Simulation summary

Compound, Space group, Case, Theory, Remark, Result
TiO2 (rutile), -, "(110) film at -2% biaxial strain, space group Imma, the ideal rutile cell's axes a ≤ b, single domain at 0 K and fixed strain", r2SCAN+rVV10 with PBEsol's Born charges and ε∞, this method missed its lab check; undoped rutile TiO2 comes out much too soft, mean static permittivity 106; static permittivity normal to the film 122; static permittivity along a 91.0; static permittivity along b 91.0; static permittivity along c 137
amorphous InGaZnO4 cooled from the melt at 270 K/ps, -, "Ga atom (bonded to 4 O at 1.84 to 1.87 Å), quenched sample no. 7, free of defects", r2SCAN with semicore states, such values missed their lab check; a learned potential made the glass, quadrupole coupling C_Q of ⁷¹Ga 21.7 MHz
α-cristobalite SiO2(101) surface with a single-silanol density of 4.9 nm⁻², -, "aniline adsorbed, surface cell area 1.63 nm²", transition-state theory on optB88-vdW//r2SCAN+rVV10, not checked against measurements, Arrhenius activation energy of molecular desorption (250 °C) 0.82 eV; log10 of the rate constant of molecular desorption in s⁻¹ (150 °C) 7.6; log10 of the rate constant of molecular desorption in s⁻¹ (250 °C) 9.5; log10 of the rate constant of molecular desorption in s⁻¹ (350 °C) 10.7; log10 of the rate constant of molecular desorption in s⁻¹ (450 °C) 11.6
gas-phase dissociative ionization e⁻ + TeCl(SMe) → TeCl⁺ + SMe + 2 e⁻, -, -, ωB97M-V//ωB97X-D3(BJ), not checked against measurements, thermochemical threshold energy at 0 K 11.04 eV
"slab model of the orthorhombic Pca21 HfO2 (101) surface (free-standing, 6 cation layers)", -, "polar axis [001], no adsorbates", one-shot HSE06 on r2SCAN+rVV10 orbitals and geometries, not checked against measurements; includes the effect of the field from its faces' net charge; it may have no barrier to the lower form; only metastable, "excess energy per surface area (mean of both faces, relative to the crystal) 1.933 J/m²; energy relative to the bulk monoclinic (P21/c) phase 803.7 meV per cation"
Cl/Ni(111) with 6.4 Cl atoms nm⁻² adsorbed on the originally clean surface, -, 0.62 nm² supercell, r2SCAN+rVV10, this method missed its lab check on level shifts, work function 5.26 eV; change in work function from the unmodified surface 0.32 eV
copper, "Fm-3m, #225", "aluminum as a solute on the (111) face, stepped (557) surface, no reconstruction, close-packed A steps separated by 12.4 Å terraces, one topmost-layer Cu replaced by Al every 7.6 Å along the bottom of the step", PBEsol, -, height above the unrelaxed step edge -1.93 Å; offset from the unrelaxed step edge towards the lower terrace 1.53 Å; shortest Al-Cu distance 2.50 Å
"AlMe2Cl adsorbed on TiN(111), with a full layer of NH in the places of the next N", -, "not dissociated, surface concentration 1.08E14 cm-2", vdW-DF2, not checked against measurements; an idealized termination; a bond of the surface opens, adsorption energy (against half a free [AlMe2Cl]2 molecule) -0.41 eV
Ru(0001) with a quarter monolayer of atomic oxygen adsorbed at hcp hollows in a (2×2) arrangement, -, "surface Ru atom (bonded to 9 Ru, and to O and C of the adsorbate; 1.2 Å below the adsorbate-free surface's top heavy atom; one of 2 alike) beside reacted RuCpEt(CO)2 (split into C7H5O2Ru (on Ru) and C2H5 (on Ru)), 0.99 nm⁻² coverage", PBEsol ΔSCF on r2SCAN+rVV10 geometries, "its lab check passed, but had no case like this; other products may be lower", "core-level Ru 3d5/2 binding energy (from the Fermi level, calibrated to one measured line) 279.82 eV; core-level Ru 3d5/2 binding-energy shift (relative to the substrate's own line) -0.18 eV"
elementary step SiH2Cl* → SiH2* + Cl* on the Si-terminated (011) surface of PtSi (axes b < a < c), -, -, RPBE//rev-vdW-DF2, not checked against measurements, reaction energy (each species adsorbed separately) -0.14 eV
"F/NH-terminated a-Si3N4 (4.3 F/nm², 4.3 NH/nm²)", -, "etch step (*N)2SiF2 + HF(g) + NH3(g) → (*N)SiF3 + *NH + NH3(g) (HF breaking the Si-N back bond, with NH3 as the proton's relay; once the site has reacted with 1 HF), cleavage of the 1.72 Å bond of the Si initially coordinated by F at 1.58 and 1.58 Å and N at 1.72 and 1.74 Å, cell area 1.16 nm²", rev-vdW-DF2//r2SCAN+rVV10, "not checked against measurements; a better way to the gas may need less; its edge-sharing tetrahedra may be unusually reactive; one patch of a glass that a learned potential made; one site of one small amorphous model; the surface is metastable, as it has a lower form", desorption energy of the gaseous product 0.42 eV
a free-standing (001) film of 12 cation layers cut from polar orthorhombic (Pca21) ZrO2, -, "polar axis c, with 1 × (OH⁻ added on the positive face and H⁺ added on the negative face) per 27 Å² cell", LDA on r2SCAN+rVV10 geometries, "not checked against measurements; rough, as the bare film leaves this phase", "energy change from the bare film (per pair of charges put on the faces, taking up H2O, negative if favorable) -1.264 eV"
the reaction MoHCp(CO)3(g) + 1/4 CH3CH(CH3)OH(g) → Mo(s) + 1/4 CH3C(CH3)O(g) + 13/8 CH2CHCCH(g) + 3/2 CO2(g), -, -, optB88-vdW//rev-vdW-DF2, "this method missed its lab check, putting depositions too far uphill", electronic reaction energy 2.97 eV; reaction free energy with each gas at 1 bar (200 °C) 1.25 eV; reaction free energy with each gas at 1 bar (300 °C) 0.90 eV; reaction free energy with each gas at 1 bar (400 °C) 0.55 eV
an isolated pair of neutral Ga and Re atoms, -, "lowest electronic state found, spin-unrestricted", scalar-relativistic r2SCAN, -, expectation value of S² (1.4 Å apart) 6.04; expectation value of S² (1.5 Å apart) 6.04; expectation value of S² (1.6 Å apart) 6.05; expectation value of S² (1.8 Å apart) 6.08; expectation value of S² (2 Å apart) 6.15; expectation value of S² (2.2 Å apart) 6.29
zinc-blende AlAs, F-43m, interstitial Cu, r2SCAN with HSE06 band edges, a lower state may be missing; less sure for a partly filled d or f shell; a charge may not be stable, transition level above valence band (+1/0) 2.02 eV; transition level below conduction band (+1/0) 0.06 eV; transition level above valence band (0/-1) 2.05 eV; transition level below conduction band (0/-1) 0.04 eV
WSi2, I4/mmm, "free-standing 0.8 nm diameter [100] nanowire, 12 atoms per repeat, as W4Si8", r2SCAN, -, share of the bulk's bonds lost in the ideal cut (bonds of up to 3.13 Å) 35 %; share of undercoordinated atoms in the ideal cut 83 %
pair of neutral Al and Sn atoms in vacuum, -, "lowest electronic state found, relative to the separated-atom limit", scalar-relativistic PBE0, not checked against measurements, interaction energy (0.2 Å apart) 11472.3 eV; interaction energy (0.25 Å apart) 7065.2 eV; interaction energy (0.3 Å apart) 4695.2 eV; interaction energy (0.35 Å apart) 3272.7 eV; interaction energy (0.45 Å apart) 1664.2 eV; interaction energy (0.5 Å apart) 1226.6 eV
"Si(100)-(2×1), with one Br on each dimer atom", -, "one impact of a neutral 15 eV Ar atom, incident along the normal, on a line that passes 0.93 Å from Br 2.1 Å above the top and 0.70 Å from Si at the top, slab at 0 K", r2SCAN molecular dynamics, "one trajectory, not a mean", "greatest depth of the Ar (below the host's highest atom, negative above it) -3.22 Å; closest approach of the projectile to any Br atom 1.86 Å; greatest recoil energy of any of the slab's Si atoms 1.09 eV; greatest recoil energy of any of the slab's Br atoms 6.77 eV"
wurtzite ZnO, P63mc, "Fe on Zn's site, charge +1, spin 5/2, about C3v symmetry, nucleus: Zn with 4 O at 1.95 to 2.04 Å, 3.24 Å from the atom with the most spin, mean of 3 alike", HSE06, the isotropic part lacks core polarization, principal ⁶⁷Zn hyperfine value (smallest in size) 0.04 MHz; principal ⁶⁷Zn hyperfine value (middle in size) 0.18 MHz; principal ⁶⁷Zn hyperfine value (largest in size) 0.67 MHz
hexagonal boron nitride, -, "O_N center, at the measured lattice, charge 0, spin 1/2, about Cs symmetry, nucleus: B with 2 N at 1.47 Å and 1 O at 1.61 Å, with the most spin", DD-PBE0 on HSE06 geometries, -, isotropic ¹¹B hyperfine coupling a 344 MHz; axial ¹¹B hyperfine coupling b (A∥ = a + 2b) 36.2 MHz; quadrupole coupling eQVzz/h of ¹¹B 2.72 MHz; net spin on the atom (in its Voronoi cell) 0.614 electrons